Compound, Space group, Case, Functional, Remark, Surface energy [J/m2]
α-PbF₂, -, "(010) surface, 5.8 Å film", PET-MAD-S 1.6 (machine-learned potential), -, 0.40
Sc₄AlN₅, C2/m, "(100) surface, 9.1 Å film", DFT-LDA, doubtful: it includes the strain energy of another functional's geometry, 3.67
NiSi, Pmmn, "(010) surface, 9.8 Å film", DFT-LDA, doubtful: it includes the strain energy of another functional's geometry, 2.09
AlN, Fm-3m, "(001) surface, 18.2 Å film", DFT (PBEsol), -, 1.58
Fe3CoPtNi, Amm2, "(010) surface, 7.4 Å film", DFT (PBE), -, 2.26
MgZn₂Te₃, P3m1, "(11-20) surface, 8.7 Å film", SCAN, doubtful: it includes the strain energy of another functional's geometry, 0.33
D024 TiPd₃, -, "(0001) surface, 6.8 Å film", PET-OMat-S (machine-learned potential), -, 1.50
MgPb, C2/m, "(100) surface, 21.9 Å film", PET-OMAD-S (machine-learned potential), -, 0.43
TiTaGe₂, Amm2, "(010) surface, 4.5 Å film", DFT (PBEsol), -, 1.82
In₅P₃Sb₂, Imm2, "(100) surface, 4.3 Å film", DFT (r2SCAN), -, 0.45
Ga₂AlP₃, P3m1, "(11-20) surface, 5.7 Å film", PBE+D3, -, 1.03
RhCo, P6₃/mmc, "(10-10) surface, 6.8 Å film", WC, doubtful: it includes the strain energy of another functional's geometry, 2.45
Pt₂GeSi, P2₁/m, "(010) surface, 5.5 Å film", PET-MAD-S 1.6 (machine-learned potential), -, 1.40
wurtzite GaSb, -, "(10-10) surface, 7.5 Å film", DFT (r2SCAN), -, 0.47
pyrite-type SiP2, Pa-3, "(001) surface, 5.7 Å film", optB86b-vdW, doubtful: it includes the strain energy of another functional's geometry, 0.72
MoGeSi, I4mm, "(100) surface, 11.4 Å film", DFT-LDA, -, 2.72
In₂GaP₃, Imm2, "(100) surface, 6.1 Å film", DFT (PBE), doubtful: it includes the strain energy of another functional's geometry, 0.65
Mo3TlTe3, P63/m, "(0001) surface, 6.8 Å film", PET-OMat-S (machine-learned potential), -, 0.73
SnGeO₄, Cmmm, "(100) surface, 6.5 Å film", DFT (PBEsol), -, 1.00
CaZn2Sb2, P-3m1, "(10-11) surface, 10.4 Å film", SevenNet-0 (machine-learned potential), -, 0.28
In₃P₂As, I-4m2, "(100) surface, 4.3 Å film", DFT (PBE), -, 0.42
AgLiCl₂, R-3m, "(10-10) surface, 5.4 Å film", DFT (PBEsol), -, 0.21
WC-type NbN, P-6m2, "(11-20) surface, 14.8 Å film", MACE-MPA-0 (machine-learned potential), -, 2.40
MgZnSe2, R3m, "(11-20) surface, 4.1 Å film", DFT (PBEsol), -, 0.37